Calculated properties

1. Br-covered Mo(110) (0.9 Br atoms per nm² on the terrace), etch step *Mo + *Br → MoBr(g) (the Mo is an adatom, and takes Br from the terrace), in-plane supercell area: 1.12 nm2: transition-state theory on RPBE//r2SCAN+rVV10 (remark: not checked against measurements; a higher saddle may lie on the way; a lower path may exist; the products lie above the transition state) decimal logarithm of the rate constant for surmounting the barrier (s⁻¹) at T = 25 °C 4.4, decimal logarithm of the rate constant for surmounting the barrier (s⁻¹) at T = 250 °C 7.9, decimal logarithm of the rate constant for surmounting the barrier (s⁻¹) at T = 600 °C 9.8
2. hydroxylated α-cristobalite SiO2(101) with 4.9 single silanols per nm², reaction O-Hf(MeCp)2(OMe)* → O-HfH(MeCp)2* + H2C=O (β-hydride elimination; following O-H* + Hf(MeCp)2Me(OMe) → O-Hf(MeCp)2(OMe)* + CH4; the grafted Hf is bonded to one O of the surface), 1.63 nm² simulation cell: transition-state theory on HSE06-D3(BJ)//r2SCAN+rVV10 (remark: not checked against measurements; a lower path may exist) decadic logarithm of the kinetic constant for passing over the barrier, k in s⁻¹, at 100 °C -22.4, decadic logarithm of the kinetic constant for passing over the barrier, k in s⁻¹, at 200 °C -15.0, decadic logarithm of the kinetic constant for passing over the barrier, k in s⁻¹, at 300 °C -10.1, decadic logarithm of the kinetic constant for passing over the barrier, k in s⁻¹, at 400 °C -6.7
3. otherwise clean Si(001)-2×1, with its top two layers of Ge, reaction Cl* + H* → HCl(g) (recombinative desorption) at neighbouring atoms of two dimers in one row (Ge-Cl and Ge-H), 2.36 nm² simulation cell: transition-state theory on r2SCAN+rVV10 (remark: this method missed its lab check on barriers; a state with two lone dangling bonds may have a lower, spin-polarized form; the products lie above the transition state) decadic logarithm of the kinetic constant for passing over the barrier, k in s⁻¹, at 400 °C 3.6, decadic logarithm of the kinetic constant for passing over the barrier, k in s⁻¹, at 600 °C 5.7, decadic logarithm of the kinetic constant for passing over the barrier, k in s⁻¹, at 800 °C 7.1, decadic logarithm of the kinetic constant for passing over the barrier, k in s⁻¹, at 1000 °C 8.0
4. Si(100)-(2×1), with one Cl on each dimer atom, etch step (*Si)SiCl3 + *Si-Cl → *Si-*Si + SiCl4(g), where the two that stay were already bonded before the step (SiCl4 leaving, with a neighbour's Cl; once the site has reacted with 2 HCl), 1.18 nm² cell: transition-state theory on HSE06-D3(BJ)//r2SCAN+rVV10 with a ωB97M-V cluster correction (remark: r2SCAN+rVV10 missed its lab check on barriers; includes the strain of a crowded layer) decimal logarithm of the rate constant for surmounting the barrier (s⁻¹) at T = 25 °C -14.7, decimal logarithm of the rate constant for surmounting the barrier (s⁻¹) at T = 250 °C -2.5, decimal logarithm of the rate constant for surmounting the barrier (s⁻¹) at T = 600 °C 3.9